Formula	Symmetry	Theory	Remark	Result
CaPbSSe	R3m	PET-OMAD-S (machine-learned potential)	-	c$_{44}$ 41.38 GPa; isotropic Poisson ratio (VRH) 0.269; longitudinal acoustic velocity (polycrystalline average) 3.901 km/s; transverse elastic wave velocity in the polycrystal 2.192 km/s; elastic-constant Debye temperature T$_{D}$ 246.2 K
PdCuGa2	P4/mmm	PET-OMAD-S (machine-learned potential)	-	c$_{44}$ 36.41 GPa; isotropic Poisson ratio (VRH) 0.396; longitudinal acoustic velocity (polycrystalline average) 4.264 km/s; transverse elastic wave velocity in the polycrystal 1.767 km/s; elastic-constant Debye temperature T$_{D}$ 248.4 K
Ba$_{2}$CrNbS$_{6}$	#225	PBEsol	not the ground state	c$_{44}$ 38.22 GPa; highest Γ-point phonon frequency of the simulation cell 442.6 1/cm; highest spin moment of any atom 2.378 Bohr magnetons; isotropic Poisson ratio (VRH) 0.293; longitudinal acoustic velocity (polycrystalline average) 5.253 km/s; transverse elastic wave velocity in the polycrystal 2.842 km/s
CaAg$_{3}$Si$_{2}$	#191	PET-OMat-S (machine-learned potential)	-	c$_{44}$ 16.02 GPa; isotropic Poisson ratio (VRH) 0.354; longitudinal acoustic velocity (polycrystalline average) 4.259 km/s; transverse elastic wave velocity in the polycrystal 2.023 km/s; elastic-constant Debye temperature T$_{D}$ 250.3 K
Ba$_{4}$SnP	#123	PET-MAD-S 1.6 (machine-learned potential)	-	c$_{44}$ 4.98 GPa; isotropic Poisson ratio (VRH) 0.345; longitudinal acoustic velocity (polycrystalline average) 2.915 km/s; transverse elastic wave velocity in the polycrystal 1.418 km/s; elastic-constant Debye temperature T$_{D}$ 135.6 K
BaMgCu2P2	P-3m1	PET-MAD-S 1.6 (machine-learned potential)	-	c$_{44}$ 39.98 GPa; isotropic Poisson ratio (VRH) 0.287; longitudinal acoustic velocity (polycrystalline average) 4.893 km/s; transverse elastic wave velocity in the polycrystal 2.676 km/s; elastic-constant Debye temperature T$_{D}$ 335.5 K
CsLaTe2	R3m	PET-OMat-S+D3(BJ) (machine-learned potential)	-	c$_{44}$ 14.58 GPa; isotropic Poisson ratio (VRH) 0.286; longitudinal acoustic velocity (polycrystalline average) 2.880 km/s; transverse elastic wave velocity in the polycrystal 1.577 km/s; elastic-constant Debye temperature T$_{D}$ 150.3 K
Sc$_{2}$Au$_{3}$Ag	#99	PET-OMat-S (machine-learned potential)	-	c$_{44}$ 54.06 GPa; isotropic Poisson ratio (VRH) 0.314
YAgOTe	R-3m	PBEsol	-	c$_{44}$ 58.01 GPa; isotropic Poisson ratio (VRH) 0.316; longitudinal acoustic velocity (polycrystalline average) 4.394 km/s; transverse elastic wave velocity in the polycrystal 2.280 km/s; elastic-constant Debye temperature T$_{D}$ 279.0 K
AlZrIn6	P4/mmm	PET-MAD-S 1.6 (machine-learned potential)	-	c$_{44}$ 28.59 GPa; isotropic Poisson ratio (VRH) 0.344; longitudinal acoustic velocity (polycrystalline average) 3.496 km/s; transverse elastic wave velocity in the polycrystal 1.705 km/s; elastic-constant Debye temperature T$_{D}$ 201.9 K
CdSn$_{4}$S$_{5}$	#79	r2SCAN	doubtful: this method may have relaxed the cell to another structure than the given one	c$_{44}$ -4.48 GPa
AlB5N6	R3	PET-OMAD-S (machine-learned potential)	-	c$_{44}$ 239.6 GPa; isotropic Poisson ratio (VRH) 0.187; empirically predicted hardness H$_{V}$ 38.39 GPa; longitudinal acoustic velocity (polycrystalline average) 13.79 km/s; transverse elastic wave velocity in the polycrystal 8.554 km/s; elastic-constant Debye temperature T$_{D}$ 1499 K